DFT results

[ωB97M-V/SMD//B3LYP-D4] aqueous-phase Si–O bond cleavage by H2O in a Si(CH3)F2-OSiH3 cluster model of low-k organosilicate glass, 3 further explicit waters, in pure water, an alternative to the lowest path found, associative path (remark: this method missed its lab check): activation free energy at 25 °C (largest rise from the reactants or any earlier minimum) = 77.5 kJ mol⁻¹
[LDA on r2SCAN+rVV10 geometries] Pca2_1 ZrO2 (101) slab in vacuum (8 cation layers), polar axis c, with 1 × (F⁻ added on the positive face and H⁺ added on the negative face) per 37 Å² cell (remark: not checked against measurements; the bare film is only metastable): ΔE_rxn per pair of charges added to the faces (clean-slab reference, HF consumed, exothermic if negative) = -3.703 eV
[transition-state theory with Eckart tunneling on PW6B95-D3(BJ)//ωB97X-D3(BJ)] the gas-phase ligand exchange NbI5 + SiH2Cl2 → NbHI4 + SiHCl2I (remark: not checked against measurements): log10 rate constant (cm3 molecule-1 s-1, 100 °C, high-P limit) = -22.9, log10 rate constant (cm3 molecule-1 s-1, 200 °C, high-P limit) = -21.4, log10 rate constant (cm3 molecule-1 s-1, 300 °C, high-P limit) = -20.4, log10 rate constant (cm3 molecule-1 s-1, 400 °C, high-P limit) = -19.6
[HSE06 on r2SCAN geometries] amorphous ternary oxide containing gallium and zinc in a mole ratio of 2 to 1, O atom (bonded to 3 Ga; 3.98 Å from the defect) at an O vacancy (charge 0; the missing O was bonded to 3 Ga; nearest metals Ga at 1.4 Å, Ga at 1.5 Å, Ga at 2.8 Å, Ga at 3.4 Å and Ga at 3.6 Å) (remark: such values missed their lab check; a learned potential made the glass; includes a lasting rearrangement of the glass): ¹⁷O quadrupole coupling constant (C_Q) = 5.66 MHz
[RPBE on rescaled r2SCAN geometries] RhAl (rhodium aluminide) (space group No. 221), argon trapped by the aluminum vacancy (remark: not checked against measurements; the small cell strains the interstitial, raising its energy): log₁₀(N_vac/N_host) for a trapped Ar fraction of 0.5 at T = 100 °C = -88.3, log₁₀(N_vac/N_host) for a trapped Ar fraction of 0.5 at T = 400 °C = -48.7, log₁₀(N_vac/N_host) for a trapped Ar fraction of 0.5 at T = 800 °C = -30.4
[PBEsol on HSE06 geometries] 3C-silicon carbide (space group No. 216), Sc_Si center, 3C polytype, charge 0, spin 1/2, about C3v symmetry, nucleus: Si with 4 C at 1.87 to 1.88 Å, 1.87 Å from the atom with the most spin, mean of 3 alike (remark: the isotropic part lacks core polarization): ²⁹Si Fermi contact term = 14.2 MHz, ²⁹Si anisotropic HFCC A_aniso (A∥ = A_iso + 2A_aniso) = 0.71 MHz
[DFT (r2SCAN)] C on Si's site near the interface of nitrided SiO2 on the polar faces of 4H-SiC, 0.9 Å into the amorphous SiO2 from interface 2, the C face, (000-1), of 4H-SiC against nitrided SiO2, at a site bonded to 1 C + 3 O (remark: one site in one model; includes a wider rearrangement of the stack; its depth differs with its charge; the same calculation in HSE06 missed its lab check): effective correlation energy U_eff at charge state 0 = 4.85 eV, effective correlation energy U_eff at charge state -1 = -1.91 eV
[HSE06 on r2SCAN geometries] amorphous ternary oxide containing gallium and zinc in a mole ratio of 1 to 2, Ga atom (bonded to 4 O; 2.49 Å from the defect) at interstitial H (charge -1; as a hydroxyl; nearest metals Zn at 2.5 Å, Ga at 2.5 Å, Zn at 2.6 Å, Zn at 2.7 Å and Zn at 3.0 Å) (remark: such values missed their lab check; a learned potential made the glass; metals trap two of the electrons, and in HSE06 such forms are almost never as stable as charge +1; includes a lasting rearrangement of the glass): NQCC C_Q for Ga-71 = 22.6 MHz